[time-dependent LDA] CaGaAl in No. 62: main EELS peak energy (TDDFT) = 13.2 eV